Calculated properties

[r2SCAN+rVV10] ZrO2(-111) (monoclinic, clean surface), F atom (in CF; bonded to C) of reacted CF2 (split into CF (on O and Zr) and F (on Zr)), θ = 0.75 nm⁻² (remark: other products may be lower): bond length F-C = 1.34 Å, height above the adsorbate-free surface's top heavy atom = 2.2 Å
[r2SCAN+rVV10] hydroxylated bixbyite Y2O3(111) surface with 3.1 bridging OH groups per nm², F atom (in C2F3O2; bonded to C; one of 2 alike) of the adsorbed product of the step OH* + CF3COOH → O2CCF3* + H2O, θ = 0.52 nm⁻² (remark: the product may have lower forms): bond length F-C = 1.33 Å, height above the adsorbate-free surface's top heavy atom = 2.7 Å
[r2SCAN+rVV10] clean Cu2O(111), F atom (in C2F3O2; bonded to C; one of 3 alike) of reacted CF3COOH (split into C2F3O2 (on Cu) and H (on O)), θ = 0.81 nm⁻² (remark: another termination may be more stable; the surface is metastable, as it has a lower form; includes a rearrangement of the slab; other products may be lower): bond length F-C = 1.34 Å, height above the adsorbate-free surface's top heavy atom = 3.8 Å
[r2SCAN+rVV10] fluorinated bixbyite In2O3(111), with 3.4 bridging F per nm², F atom (in C5HF6O2; bonded to C; one of 6 alike) of reacted hexafluoroacetylacetone (enol) (split into C5HF6O2 (on In) and H (on O)), coverage 0.56 per nm² (remark: other products may be lower): bond length F-C = 1.34 Å, height above the adsorbate-free surface's top heavy atom = 1.9 Å